Simulation summary

Q: What does HSE06 give for the (11-20) FeTaGe surface [P6$_3$mc, #186] (6.1-Å-thick slab)?
A: The calculated bandgap energy is 0.00 eV.

Task: estimate the LDA result for a neutral As$_\text{i}$ center in ordered In$_{0.5}$Ga$_{0.5}$As [R3, #146] (calculated in a cell of 32 atoms).
Answer: calculated occupied-unoccupied gap 0.000 eV

Task: estimate the r2SCAN result for Cr$_3$Hf$_3$AsP$_2$ [P-62m, #189].
Answer: ΔH$_f$ -0.75 eV/atom

Task: estimate the r2SCAN result for a Ti$_\text{Sc}$ center in Al$_3$MoSc$_4$ [I4/mmm, #139] (Ti doping level: 25%).
Answer: average DOS within approximately ±0.4 eV of the Fermi level 0.455 states/eV per atom

Task: estimate the MS-PBEl result for a neutral O interstitial in MgLa2Y [I-4m2] (36-atom cell, from the pure elements) (remark: doubtful: it includes the strain energy of another functional's geometry).
Answer: E$_{form}$ -5.23 eV

Task: estimate the HSE06 result for the (10-10) GaNiPtSc surface [P6$_3$mc, #186] (14.4-Å-thick slab) (remark: doubtful: it includes the strain energy of another functional's geometry).
Answer: γ$_{surf}$ 1.96 J m⁻²

Q: What does vdW-DF-cx give for a neutral V$_\text{Nb}$ center (14-fold site) in PdNb$_8$ [I4/mmm, #139] (calculated in a cell of 27 atoms)?
A: The average DOS within approximately ±0.4 eV of the Fermi level is 0.992 states/eV per atom.

Task: estimate the HSE06 result for the (010) Si$_3$Ge$_2$Sn surface [Cm, #8] (8.0 Å film with H-terminated surfaces).
Answer: VBM depth below vacuum 4.90 eV

Task: estimate the r2SCAN result for a neutral V$_\text{La}$ center (next to 1 Ga, 3 La and 2 Si) in Ga$_2$La$_8$Si [P-1, #2] (calculated in a cell of 33 atoms).
Answer: average DOS within approximately ±0.4 eV of the Fermi level 0.998 states/eV per atom

Q: What does HSEsol give for the (110) ScYN$_2$ surface [I4$_1$/amd, #141] (6.6-Å-thick slab)?
A: The calculated lowest direct bandgap is 2.041 eV.

Q: What does PBEsol give for UNi2Si2 [Fmmm]?
A: The average DOS within approximately ±0.4 eV of the Fermi level is 1.523 states/eV per atom and the max. atomic spin moment m$_s$ is 1.517 Bohr magnetons.

Task: estimate the HSE12s+SOC result for Zr$_2$Hf$_2$N$_3$ [C2/m, #12].
Answer: average DOS within approximately ±0.2 eV of the Fermi level 0.333 states/eV per atom

Task: estimate the r2SCAN result for RhNiF$_6$ [P312, #149].
Answer: net spin moment 0.38 μ_B/atom

Task: estimate the r2SCAN result for Fe8CoPt5Ni2 [P1] (close pair).
Answer: average DOS within approximately ±0.4 eV of the Fermi level 0.646 states/eV per atom, spin polarisation in the vicinity of the Fermi level -58.23 %, total magnetization of the cell 59.03 Bohr magnetons, max. atomic spin moment m$_s$ 3.257 Bohr magnetons and E(pair) − E(isolated defects) -0.114 eV

Q: What does SOGGA give for ordered PbSnS$_{1.5}$Se$_{0.5}$ [R-3m, #166] (remark: doubtful: it includes the strain energy of another functional's geometry)?
A: The ΔH$_f$ is -0.48 eV/atom.

Q: What does r2SCAN+rVV10 give for the (11-20) CrNaSe$_2$ surface [R3m, #160] (9.3-Å-thick slab)?
A: The conduction band minimum below the vacuum level is 4.28 eV.

Task: estimate the PET-OMat-S+D3(BJ) (machine-learned potential) result for a Sb$_\text{Hg}$ center in ordered Cd$_{0.5}$Hg$_{0.5}$Te [P3$_1$21, #152] (1 out of 9).
Answer: ΔE$_{sub}$ 0.62 eV

Q: What does PBEsol give for a neutral Ir$_\text{i}$ center in Ga$_4$AgIr$_3$La$_2$ [P-4m2, #115] (calculated in a cell of 30 atoms)?
A: The average DOS within approximately ±0.4 eV of the Fermi level is 0.576 states/eV per atom.

Task: estimate the HSE06 result for GaTa$_4$Se$_4$S$_4$ [F-43m, #216].
Answer: average DOS within approximately ±0.4 eV of the Fermi level 0.483 states/eV per atom

Q: What does HSE12s give for an As$_\text{Te}$ center (site 5 of 6) in Mo$_3$HfSe$_2$Te$_6$ [P3m1, #156] (1 out of 24)?
A: The average DOS within approximately ±0.4 eV of the Fermi level is 0.209 states/eV per atom.

Q: What does HSE06 give for the (100) Co$_3$Ta surface [I4/mmm, #139] (7.2-Å-thick slab)?
A: The average DOS within approximately ±0.2 eV of the Fermi level is 0.226 states/eV per atom, the spin polarisation in the vicinity of the Fermi level is -9.18 % and the max. atomic spin moment m$_s$ is 1.960 Bohr magnetons.

Q: What does HSE06 give for Cd5HgS5Se [Pm]?
A: The calculated bandgap energy is 1.32 eV.

Task: estimate the r2SCAN result for a Hg$_\text{In}$ center in In$_2$AgMg$_9$ [P4/mmm, #123] (1 out of 8).
Answer: ΔE$_{sub}$ -0.08 eV

Task: estimate the r2SCAN+rVV10 result for the (110) InLa$_3$Mg$_2$ surface [P4/mmm, #123] (8.3-Å-thick slab).
Answer: γ$_{surf}$ 0.93 J m⁻²

Q: What does BLYP give for a vanadium-for-ruthenium substitution in orthorhombic ruthenium diboride (1 out of 8) (remark: doubtful: it includes the strain energy of another functional's geometry)?
A: The ΔE$_{sub}$ is -1.09 eV.

Task: estimate the GAM result for the (001) Ga$_6$Ni$_5$ surface [Immm, #71] (5.9-Å-thick slab).
Answer: average DOS within approximately ±0.2 eV of the Fermi level 0.564 states/eV per atom

Q: What does PBEsol give for a (110) film of TaPt5 (about 14 Å thick ({311} on the underlying cubic axes), with Pd for the outermost Pt)?
A: The average distance from each atom to its closest neighbor is 2.690 Å, the thickness between the outermost atoms is 12.82 Å and the distance from a substituent to the closest unsubstituted atom of the slab is 2.621 Å.

Task: estimate the r2SCAN+D3(BJ) result for a 2D sheet of ordered Hf$_{0.6}$Zr$_{0.4}$S$_{1.8}$Te$_{0.2}$ [Cm, #8] (1L).
Answer: ΔH$_f$ -1.72 eV/atom

Task: estimate the HSE06 result for a neutral Sn-on-Ga antisite in Ca3PtGa3Sn2 [P31m] (27-atom cell, from the pure elements) (remark: doubtful: it includes the strain energy of another functional's geometry).
Answer: E$_{form}$ -0.07 eV

Q: What does HSE12s give for SnTi$_2$ [P6$_3$/mmc, #194] (remark: doubtful: the average over energy may be far from the value at the Fermi level itself, and can even change the other way)?
A: The average DOS within approximately ±0.4 eV of the Fermi level is 0.472 states/eV per atom.

Task: estimate the r2SCAN result for the (100) CuMgCa surface [Pbcm, #57] (5.7-Å-thick slab).
Answer: average DOS within approximately ±0.2 eV of the Fermi level 0.619 states/eV per atom

Task: estimate the r2SCAN+D4 result for the (10-10) surface of Cs3Rb2AuBi2 [R-3m] (5.5 Å film).
Answer: VBM depth below vacuum 1.72 eV